Simulation summary

Task: estimate the PBEsol on HSE06 geometries result for Si on Hf's site in monoclinic HfO2 in P21/c (charge -1, spin 1/2, about C1 symmetry, nucleus: O with 3 Hf at 2.07 to 2.13 Å, 2.76 Å from the atom with the most spin).
Answer: isotropic hyperfine interaction with the oxygen-17 nucleus -42.5 MHz, electron–nuclear dipolar coupling constant T for ¹⁷O (A∥ = A_iso + 2T) -4.52 MHz, ¹⁷O CQ 0.71 MHz and spin density integrated over the atom's Voronoi cell 0.052 electrons

Task: estimate the PBEsol on r2SCAN+rVV10 geometries result for a substrate-free film of 5 cation layers cut parallel to (001) from crystalline TiO2 of the α-PbO2 structure type (Pbcn) (indexed on a 4.5 × 5.5 × 4.9 Å cell, bare) (remark: not checked against measurements; these methods wrongly put other TiO2 phases below rutile).
Answer: total energy referenced to the bulk rutile structure (space group P42/mnm) 360.0 meV per cation and total energy of the uncleaved crystal relative to that of bulk rutile (space group P42/mnm) -23.0 meV per cation

Task: estimate the LAK on r2SCAN geometries result for an In atom (bonded to 5 O and 1 H; to 6 O without the defect; 1.98 Å from the defect) at an O vacancy holding one H (charge +1; as H on metal; the missing O was bonded to 2 In, 1 Ga and 1 Zn; nearest metals In at 2.0 Å, In at 2.2 Å, Zn at 2.5 Å, Ga at 2.8 Å and Zn at 3.6 Å) in amorphous indium gallium zinc oxide with an atomic ratio of In:Ga:Zn = 5:1:3 (remark: such values missed their lab check, which had only other elements; a learned potential made the glass; the structure isn't a minimum in HSE06).
Answer: ¹¹⁵In quadrupole coupling C_Q (eQV_zz/h) -146 MHz

Task: estimate the harmonic transition-state theory on RPBE//rev-vdW-DF2 result for the reaction TiCpCl2* + AlH(CH3)2Cl* → TiHCpCl2* + Al(CH3)2Cl* on Al-terminated Al3Ti(110) (remark: an adsorbate has partly split; a much lower path may exist).
Answer: log10 of the reverse rate coefficient in s⁻¹ per surface site at 300 °C, for unit coverages of the reacting species 2.2

Q: What does RPBE give for O vacancy in the vicinity of the a-In3GaZn2O8/a-HfO2 interface (2.8 Å into the amorphous In3GaZn2O8 from interface 2, total charge 0, reaction: the O vacancy + H2 → 2 H on its cations) (remark: one path at one site in one model; not checked against measurements)?
A: The forward activation energy is 0.74 eV, the energy of the transition state relative to the final state is 1.15 eV and the reaction energy ΔEr (EFS − EIS) is -0.41 eV.

Q: What does DFT (r2SCAN) give for an O atom (bonded to 3 In and 1 Zn; 3.99 Å from the defect) at interstitial H (charge -1; as H on metal; nearest metals In at 1.9 Å, In at 1.9 Å, In at 2.8 Å, Zn at 3.0 Å and Zn at 3.2 Å) in amorphous indium gallium zinc oxide with an atomic ratio of In:Ga:Zn = 5:1:6 (remark: not checked against measurements; a learned potential made the glass; usually not the lowest form at this charge; without the cell's charged background, about 0.2 eV higher per unit of positive charge; with the core hole its sign may differ)?
A: The initial-state O 1s core-level binding energy shift relative to the O average in the defect-free film is 0.62 eV and the initial-state ΔBE(O 1s) vs. the same atom without the defect is 0.02 eV.

Task: estimate the RPBE//rev-vdW-DF2 result for the surface reaction NH2* + O* ⟶ NH* + OH* on the Cu(111) slab (remark: not checked against measurements).
Answer: ΔE of reaction with adsorbates at infinite separation -0.05 eV

Q: What does RPBE ΔSCF on r2SCAN+rVV10 geometries give for an O atom (bonded to C, and to Mo of the surface) of intact adsorbed tricarbonyl(1,3-cyclohexadiene)ruthenium on Mo(110) (clean surface) (coverage 0.89 per nm²) (remark: not checked against measurements)?
A: The core-level O 1s binding-energy shift (relative to O bonded to C in gaseous Ru(chd)(CO)3, after adding the adsorbate-free surface's work function) is -3.81 eV.

Task: estimate the r2SCAN-D4//ωB97X-D3(BJ) result for the gas-phase dissociation HfCpH → HfCp + H (remark: not checked against measurements; a ground state's spin is unsure; a structure keeps a stray imaginary mode).
Answer: energy required to break the bond at T = 0 K 3.10 eV

Q: What does DFT (PBEsol) give for polar Pca2₁ Hf0.5Zr0.5O2 with cation-site fractions of 12.5% Lu and 12.5% Ta (stress-free, one quasi-random Hf12Zr12Lu4Ta4O64 cell, uniform polarization reversal with the polar and spacer layers swapping roles) (remark: the same calculation in r2SCAN+rVV10 missed its lab check; another path to the same state is lower; real films switch at far lower fields)?
A: The intrinsic coercive field for forward switching, from the steepest slope of the energy path is 13.4 MV/cm and the intrinsic Ec from the steepest slope of the path (backward) is 13.5 MV/cm.

Q: What does HSE06 (partly with r2SCAN force constants) + T-matrix and Boltzmann transport give for a cadmium-on-zinc substitution (Cd_Zn) in zinc-blende TeZn (neutral, 1e20 defects/cm³) (remark: the same calculation in r2SCAN missed its lab check; a lower structure may have been missed; this charge state may not be the stable one)?
A: The average mass-only phonon-defect scattering rate at 0.5 THz is 0.014 ns⁻¹, the average mass-only phonon-defect scattering rate at 1 THz is 0.53 ns⁻¹, the average mass-only phonon-defect scattering rate at 1.5 THz is 9.8 ns⁻¹ and the average mass-only phonon-defect scattering rate at 2 THz is 7.1 ns⁻¹.

Task: estimate the DD-r2SCAN result for a tungsten-on-silicon substitution (W_Si) in zinc-blende GeSi (an ordered alloy, net spin 2 μB at charge 0 and 1 μB at charge -1) (remark: the same atoms are lower as another defect; the spin is unsure).
Answer: ΔQ in the one-dimensional configuration coordinate diagram (0/-1) 0.82 amu^½ Å and largest atom displacement on changing charge state, 0/-1 0.04 Å

Q: What does rev-vdW-DF2 give for atomic O adlayer on Co(0001) (0.85 nm² cell)?
A: The φ (coverage 15.3 nm⁻²) is 6.81 eV, the mean Bader charge per adsorbate at 15.3 per nm² is -0.72 e, the φ (coverage 16.5 nm⁻²) is 6.85 eV, the mean Bader charge per adsorbate at 16.5 per nm² is -0.70 e, the φ (coverage 18.8 nm⁻²) is 6.88 eV and the mean Bader charge per adsorbate at 18.8 per nm² is -0.68 e.

Q: What does DFT (PBEsol) give for P at the Σ5 (210)[001] symmetric tilt grain boundary in fcc Ir (1.21 solute atoms per nm²) (remark: the same calculation in r2SCAN missed its lab check)?
A: The lowest segregation energy E_seg,min with respect to the most stable solute site in bulk Ir (negative if bound) is -2.13 eV.

Q: What does r2SCAN ΔSCF give for Al on Mg's site next to interstitial H in MgO in Fm-3m (charge 0, atom: Al with 6 O at 1.79 to 2.02 Å, part of the defect) (remark: such values missed their lab check, which had only other elements)?
A: The Al 2p XPS chemical shift vs. Al on the Mg site (q = +1) is -0.76 eV, the initial-state Al 2p binding-energy shift with respect to the Al_Mg defect with charge +1 is -0.76 eV and the final-state contribution to the Al 2p core-level shift relative to Al on the Mg site in charge state +1 is 0.00 eV.

Q: What does rev-vdW-DF2//r2SCAN+rVV10 give for the reaction SiH4(g) + H* → SiH3* + H2(g) (exchange with a surface group; the molecule's Si atom gives one of its own H atoms to the leaving group, and takes the surface's) at a surface Ge atom on Ge(111):H (1.25 nm² cell) (remark: not checked against measurements)?
A: The activation energy from the adsorbed state is 2.24 eV, the transition state energy with respect to the isolated reactants is 2.11 eV, the reverse barrier from the adsorbed products is 2.48 eV and the energetic span of the reaction path, desorption included (largest rise from any state to a later one) is 2.24 eV.